Calculations on TiPtTe$_{4}$ (C2/m) with PBE+D3(BJ) yield a density of states within about 0.4 eV of the Fermi energy of 0.592 states/eV per atom, an intraband plasma frequency ω$_{p}$ (isotropic average) of 2.889 eV and a product of resistivity and electron mean free path, averaged over directions of 24.62 10⁻¹⁶ Ω m².
With DFT (PBEsol), we obtain for Ti2ZrCN2 (P3m1) a density of states within about 0.4 eV of the Fermi energy of 0.352 states/eV per atom.
With rev-vdW-DF2, we obtain for Sn$_{3}$S$_{2}$Se$_{4}$ (P$\bar{3}$m1) a cell parameter a of 3.806 Å and a c-axis lattice parameter of 18.06 Å.
Calculations on a slab cut parallel to the (0001) plane of Al$_{3}$Ni$_{2}$ (about 10 Å thick, with In for the outermost Al) with PW91 yield a density of states within about 0.2 eV of the Fermi energy of 0.355 states/eV per atom.
Calculations on an iron atom occupying a nickel lattice site (FeNi) in orthorhombic NiGe (6.25% Fe) with DFT (PBEsol) yield a cell parameter a of 5.329 Å, a b lattice parameter of 3.397 Å, a c-axis lattice parameter of 5.780 Å, a ⟨d⟩ from the doped site to its 10 NNs of 2.532 Å and a ΔV/V (per-atom volumes) of -0.203 %.
Calculations on Ge substituting for Al in a sheet of AlS (1 in 18) with r2SCAN meta-GGA (remark: doubtful) yield a total spin moment per cell of 0.500 μB and a maximum local spin moment of 0.017 μB.
With PW91, we obtain for RuSe$_{2}$ (Pnnm) a calculated largest gap near E$_{F}$ of 0.636 eV and a calculated highest occupied to lowest unoccupied eigenvalue gap of 0.636 eV. In experiments on RuSe2 (Pa-3), the band gap is 0.9 eV.
Calculations on a neutral Y vacancy in LaYAl2O6 (R32) (40-atom cell) with DFT (PBE) yield a total spin moment per cell of 2.998 μB and a maximum local spin moment of 0.267 μB.